Q: What does DFT-PBEsol give for ordered Ba0.8Ca0.2Se [R-3m, No. 166] (+2.25% shear strain between [0001] and [1-100])?
A: The average nearest-neighbor distance ⟨dNN⟩ is 3.155 Å, the shortest Se–neighbor distance in the first coordination shell is 3.011 Å and the d_max from Se to its first coordination shell is 3.268 Å.

Q: What does rSCAN give for the hafnium tantalum palladium silicide HfTaPdSi2 [Cm, No. 8]?
A: The D(E) averaged from about 0.4 eV below to about 0.4 eV above EF is 0.319 states/eV per atom.

Task: estimate the OFR2 result for intermetallic Ti5In [P2/m, No. 10].
Answer: volume 17 Å³ per atom

Task: estimate the PET-MAD-S 1.6 (machine-learned potential) result for the tantalum germanide Ta2Ge [I4/mmm, No. 139].
Answer: volume 17 Å³ per atom

Task: estimate the DFT-HSE06 result for the hafnium ruthenium aluminum carbide Hf4RuAlC2 [P-6m2, No. 187].
Answer: volume 16 Å³ per atom

Q: What does DFT-r2SCAN give for intermetallic TaMo4 [I4/m, No. 87]?
A: The softest optical mode frequency at q = 0 (negative if unstable) is 153.5 1/cm.

Task: estimate the DFT-PBEsol result for SrAlPt2Sn [I-4m2].
Answer: E_f -0.8 eV per atom

Task: estimate the DD-PBE0+SOC result for the lead titanium oxide PbTiO3 [P21/m, No. 11] (+1.5% biaxial strain in the (100) plane).
Answer: calculated lowest direct band-gap energy E_dir 4.251 eV

Q: What does rVV10 give for GePTe3 [R-3, No. 148] (-3% biaxial strain in the (0001) plane)?
A: The strain perpendicular to the (0001) plane is 4.863 %.

Task: estimate the DFT (LDA) result for Ti2Pt2GeSi [R3m] (remark: doubtful: it includes the strain energy of another functional's geometry).
Answer: E_f -0.9 eV per atom

Q: What does TASK give for As3B4GaPSb [P1, No. 1] (-2.4% uniaxial strain along [100], other dimensions held)?
A: The calculated VBM–CBM gap is 1.2 eV.

Q: What does r²SCAN+D3(BJ) give for Ag2ZnSiS4 [Pc] (-3% uniaxial strain along [001], other dimensions held)?
A: The energy relative to the unstrained structure is 5.580 meV per atom and the σ (uniaxial, tension positive) is -2.906 GPa.